Simulation summary

With DFT-r2SCAN, we obtain for MgCd3Zn2Se6 (space group Cm, No. 8) (-1.5% (001) biaxial strain, out-of-plane dimension fixed) a directional harmonic mean hole mass ⟨1/mh*⟩⁻¹ of 0.373 m0, a strain energy per atom of 5.004 meV atom⁻¹ and a mean in-plane stress σ∥ (positive = tensile) of -1.914 GPa. With DFT-PBEsol, we obtain for CsNa2As (space group Fm-3m) a directional harmonic mean hole mass ⟨1/mh*⟩⁻¹ of 0.188 m0, a Hill shear modulus of 4.02 GPa, an E_VRH of 11.34 GPa, a C11 of 42.66 GPa and a C12 of 10.48 GPa. With r²SCAN+rVV10, we obtain for IrTe6Br3 (space group R-3c, No. 167) (uniaxial strain ∥ [0001]: +1.5%, transverse dimensions constant) a directional harmonic mean hole mass ⟨1/mh*⟩⁻¹ of 0.655 m0, a strain energy per atom of 1.350 meV atom⁻¹ and a uniaxial stress (tension positive) of 0.972 GPa. Calculations on C18H16S2 (space group P21/c) (at 4.5 GPa) with HSE06+D3(BJ) (remark: doubtful) yield a directional harmonic mean hole mass ⟨1/mh*⟩⁻¹ of 2.371 m0.